Crystal	Symmetry	Case	Theory	Remark	Result
diamond cubic silicon	-	(Al_{Si}–Al_{Si}) defect complex, in its lowest form at each charge	HSE06	the pair may not be bound	change in defect formation energy at -1.5% volumetric strain under hydrostatic deformation, charge state -2, Fermi level at the VBM 99 meV; change in defect formation energy at +1.5% volumetric strain under hydrostatic deformation, charge state -2, Fermi level at the VBM -100 meV; change in defect formation energy at -1% strain under uniaxial stress along [110] for charge state -2, most favorable orientation, Fermi level at the VBM -110 meV; change in defect formation energy at +1% strain under uniaxial stress along [110] for charge state -2, most favorable orientation, Fermi level at the VBM -120 meV
transition state of the gas-phase silylation Co(tmeda)Cl2 + SiH4 → Co(tmeda)(SiH3)Cl + HCl	-	quartet path; tmeda: tetramethylethylenediamine	ωB97X-D3(BJ)	-	length of the Co-Cl bond being cleaved 2.75 Å; MBO(Co–Cl) for the breaking bond 0.32; length of the H-Si bond being cleaved 1.86 Å; MBO(H–Si) for the breaking bond 0.30; r_Co–Si (forming bond) 2.52 Å; BO_Mayer(Co–Si) of the forming bond 0.62
sphalerite zinc telluride	-	N_{Te}	r²SCAN+rVV10	-	Bader charge on N for defect charge state q = -1 -1.45 e
adsorbed CH2C(C)CH2 on Si-terminated tetragonal MoSi2(112)	-	-	RPBE//rev-vdW-DF2	the same calculation in rev-vdW-DF2 missed its lab check	E_f (vs. CH4(g), H2(g)) 4.98 eV
gaseous P(NMe2)	-	-	r²SCAN-D4//PBE0-D3(BJ)	-	ET − ES 2.3 kJ mol⁻¹
Cd3In	No. 221	r2SCAN structure	r²SCAN + spin-orbit coupling + Boltzmann transport with a constant relaxation time	the same calculation in r2SCAN missed its lab check on Hall coefficients for a constant mean free path; the lattice has imaginary phonons at 295 K in one or more functionals	ordinary Hall coefficient for ωcτ ≪ 1 at 295 K (RH < 0 for electrons) -0.728 ×10⁻¹⁰ m³/C
cubic scandia	-	Cr_{Sc}, on the 8a site with 6 O neighbours at a mean 2.12 Å	r2SCAN	-	Bader charge on Cr for defect charge state q = +3 2.31 e; Bader charge on Cr for defect charge state q = +2 2.23 e; Bader charge on Cr for defect charge state q = +1 2.10 e; Bader charge on Cr for defect charge state q = 0 1.86 e; Bader charge on Cr for defect charge state q = -1 1.52 e
fluorinated α-Al2O3(1-102), with 8.2 terminal F and 8.2 bridging F per nm²	-	recoil ejection of AlF from the surface, kick along the outward normal to the group AlF as a whole with ligands that it shared with its neighbours, which has 5 Al-O and 2 F-Al bonds to the surface and whose Al lies 3.19 Å below the highest atom, 1.22 nm² cell at 0 K, one trajectory after a recoil of 21.16 eV	r²SCAN molecular dynamics	-	potential energy gained by the system at time 5.82 fs 2.86 eV; potential energy gained by the system at time 12.35 fs 7.31 eV; potential energy gained by the system at time 20 fs 9.48 eV; potential energy gained by the system at time 28.07 fs 10.13 eV; potential energy gained by the system at time 37.5 fs 10.29 eV; potential energy gained by the system at time 47.71 fs 9.74 eV
EtNH2 adsorbed on α-cristobalite SiO2(101) with 2.4 OSiMe3 and 2.4 OH per nm²	-	coverage 0.61 per nm², intact	r²SCAN+rVV10	not checked against measurements; distant slab atoms move, so it may depend on the cell's size; one of several forms of this termination	adsorption energy, defined as E(adsorbate/surface) − E(surface) − E(free adsorbate) -0.89 eV
GaN	P63mc	Mn on Ga's site at the prismatic stacking fault on (11-20), with a shift of 1/2[1-101], charge -1	r2SCAN	-	magnetic moment of the manganese atom on the lattice site closest to the fault 4.33 μ_B; local magnetic moment on Mn in the bulk-like region away from the fault 4.32 μ_B
tetragonal (P42/nmc) ZrO2 with Ti on 6.25% of the cation sites	-	clamped to the polar phase's (111) plane at -1% biaxial strain, in its own lowest orientation, one quasi-random Zr30Ti2O64 cell	r²SCAN+rVV10	-	effective coordination number of Ti 4.3; average bond length of Ti 1.891 Å; effective coordination number of Zr 6.5; average bond length of Zr 2.144 Å; effective coordination number of O 3.2; average bond length of O 2.125 Å
bond scission in CNH2* to give NH2* and C* on a δ-Ni2Si(100) slab terminated by Ni atoms (bulk cell with b < a < c)	-	-	harmonic transition-state theory on optB88-vdW//rev-vdW-DF2	the same calculation in rev-vdW-DF2 missed its lab check on barriers; the surface itself rearranges	log10(k1/s⁻¹), forward step, T = 200 °C 1.0; log10(k1/s⁻¹), forward step, T = 300 °C 3.1; log10(k1/s⁻¹), forward step, T = 400 °C 4.6; log10 of the reverse rate constant in s⁻¹ at 300 °C, per site at unit coverages 2.5
the reaction RuCl2(CO)3* + H* → RuCl(CO)3* + HCl* on Al-terminated RuAl(100)	-	-	RPBE//rev-vdW-DF2	only an estimate, as no saddle converged	E_act vs. separately adsorbed reactants 2.01 eV
monoclinic zirconium dioxide	-	V_O, threefold O site, charge +2	HSE06	a lower structure may have been missed; this charge state may not be the stable one	minimum vacancy-to-oxygen distance d_min 2.17 Å; zirconium–vacancy separation for the 2 closest zirconium atoms 2.29 Å; 3rd shortest vacancy–Zr distance 2.33 Å; vacancy–O distance (2nd nearest O atom) 2.40 Å; 3rd shortest vacancy–O distance 2.47 Å
gas-phase reaction cod → cyclo[CH2CH2CHCHCH2CHCHCH] + H	-	cod: 1,5-cyclooctadiene	ωB97M(2)//PBE0-D3(BJ)	not checked against measurements	molar enthalpy of reaction at 298 K 360.5 kJ mol⁻¹
H-precovered 4H-SiC(0001) surface with bilayer steps, bare only where the reaction needs open sites	-	reaction H(g) + CH3* → CH2* + H2(g) (abstraction by a radical) at a surface C atom at a step's edge, a neighbouring C bears H, 2.62 nm² cell	r²SCAN+rVV10	-	TS distance between the two H atoms that become bonded 0.98 Å; d(C–H) at the TS (bond cleaved) 1.31 Å; lower bound on the imaginary mode frequency at the first-order saddle point 1288 1/cm
protonolysis reaction WO2Cl2(g) + N2H4(g) → WO2(NH2NH)Cl(g) + HCl(g)	-	-	ωB97X-D3(BJ)	-	activation entropy ΔS‡ at 298 K and 1 bar for the singlet pathway from isolated reactants -171.8 J/(mol K); ZPVE term in the enthalpy barrier for the singlet channel with respect to infinitely separated reactants -8.1 kJ mol⁻¹
polar orthorhombic (Pca21) ZrO2 with Ba on 6.25% of the cation sites and W on 6.25% of the cation sites	-	stress-free, one quasi-random Zr28Ba2W2O64 cell	r2SCAN	not checked against measurements; the polar phase is strongly distorted; uncertain, as one strain is very soft	BH 142 GPa; arithmetic mean of the Voigt and Reuss shear moduli 62 GPa
(100) surface of tetragonal (P42/nmc) Hf0.5Zr0.5O2	-	indexed on the primitive cell, with water at a chemical potential of -1.5 eV from a free molecule's energy at 0 K, lowest termination found	r²SCAN+rVV10	this method missed its lab check	surface energy 1.55 J/m²
cobalt monosilicide	No. 198	free-standing wire, 1.08 nm across and running along [100],, 38 atoms per repeat, as Co19Si19	PBEsol on rescaled r²SCAN geometries	not checked against measurements	formation energy per atom relative to the parent bulk crystal at 0 K 0.627 eV per atom; effective surface energy γ_eff at 0 K (excess energy per nominal area) 2.57 J m-2
zinc-blende GaAs	F-43m	Sn on As's site, charge -1	HSE06	-	on-site IFC of Sn (isotropic) 12.6 eV/Å²
GaN (P63mc) with Te on 6.25% of the N sites (2.7×10²¹ cm⁻³)	-	periodic array of neutral dopants, at the undoped r2SCAN lattice, no spin-orbit coupling	r2SCAN	not checked against measurements; its carriers are neither clearly free nor bound; the valence band edge is ill-defined	calculated mean energy of the Te p level in the gap (above the valence band edge) 0.63 eV; calculated bottom of the Te p level in the gap (above the valence band edge) 0.30 eV; calculated top of the Te p level in the gap (above the valence band edge) 1.13 eV; electron occupancy of the Te p-derived defect level in the gap 100 %; share on Te of the Te p level in the gap 39 %
amorphous hydrogenated silicon nitride (SiN:H) with 20 atomic percent hydrogen (simulation cell Si44N62H26)	-	reaction Si-H + H2S → Si-SH + H2 of one molecule with one Si-H bond, at one 1.48 Å bond picked for a low transition state, with the attacked Si bonded to 1 H and 3 N, and the leaving H to 1 Si, in the product	r²SCAN+rVV10	the glass is a bond-switching model; other bonds change too	d(Si–S) between the attacked atom and the S from the molecule 2.17 Å
Pca2₁ ZrO2 with 3.12% Ca on cation sites, compensated by vacancies on 1.56% of O sites	-	(001) film at 0% biaxial strain, one quasi-random Zr31CaO63 cell, uniform polarization reversal with the polar and spacer layers swapping roles	PBEsol	the same calculation in r2SCAN+rVV10 missed its lab check; real films switch at far lower fields	intrinsic coercive field from the maximum slope of the switching path, forward 8.0 MV/cm; theoretical intrinsic coercivity from the steepest slope of the polarization-reversal path, backward 6.9 MV/cm
niobium-doped 2H-MoTe2 (P63/mmc) at a doping level of 4.1×10²⁰ atoms/cm³ (3.12% Mo-site substitution)	-	bulk layered crystal, periodic array of neutral dopants, at the undoped r2SCAN+rVV10 lattice, site symmetry -6m2	r²SCAN+rVV10	not checked against measurements	mean bond distance between the niobium atom and its first neighbours 2.768 Å; displacement of the Nb atom from its ideal lattice site 0.00 Å; mean undoped-host bond length at the substitution site 2.722 Å
gas-phase reaction BiH2(SH) → BiH + H2S	-	-	transition-state theory on CCSD(T)//PBE0-D3(BJ)	not checked against measurements; the products need a change of spin	log10 of the high-pressure-limit rate constant in s⁻¹ at 200 °C -0.4; log10 of the high-pressure-limit rate constant in s⁻¹ at 300 °C 2.0; log10 of the high-pressure-limit rate constant in s⁻¹ at 400 °C 3.7
the reaction CH2CCHC* → CH2C* + CHC* on Si-terminated PtSi(011) (axes b < a < c)	-	-	rev-vdW-DF2	-	C–C distance at the transition state (breaking bond) 2.40 Å; abs(ν_imag) at the TS, rigid slab 329 1/cm; net Bader charge of the adsorbate at the transition state -1.49 e; ZPVE correction to the forward barrier height -0.14 eV
H2 adsorbed on the (111) face of rhodium with an existing adlayer of 2.5 acac/nm²	-	1.57 nm² cell, acac: acetylacetonate	RPBE//rev-vdW-DF2	the same calculation in rev-vdW-DF2 missed its lab check on clean surfaces	energy of adsorption (negative = exothermic) -0.02 eV
LaRu2Si2	No. 139	r2SCAN structure	LAK	-	average carrier speed at the Fermi level 6.07 ×10⁵ m/s
clean Si-Co-Si trilayer-terminated CoSi2(111)	-	surface Co atom (bonded to 7 Si, and to I of the adsorbate; 0.5 Å below the adsorbate-free surface's top heavy atom; one of 2 alike) beside reacted SiH2I2 (split into SiH2 (on Co and Si) and 2 × I (on Co and Si)), coverage 0.91 per nm²	r²SCAN+rVV10	other products may be lower	shortest Co–Si bond length 2.24 Å; max. Co-Si bond distance 2.37 Å; Co–I bond length to the adsorbate 2.62 Å
reaction Mo(CH2CHCH2)Cp(CO)2* + O* → Mo(CH2CCH2)Cp(CO)2* + OH* on Mo(111)	-	-	RPBE//rev-vdW-DF2	-	E_act vs. separately adsorbed reactants 0.74 eV
InGaZnO4	P2/m	Se on O's site, Ga and Zn ordered in rows, charge +1, spin 1/2, on the O site with 2 Ga and 2 Zn at a mean 2.03 Å, about Cs symmetry, nucleus: Se with 2 Ga at 2.33 Å and 2 Zn at 2.35 to 2.51 Å, part of the defect and with the most spin	DD-PBE0 on HSE06 geometries	this charge is never the stable one; the isotropic part lacks core polarization	⁷⁷Se isotropic hyperfine constant a_iso 60.7 MHz; ⁷⁷Se anisotropic HFCC A_dip (A∥ = A_iso + 2A_dip) 335 MHz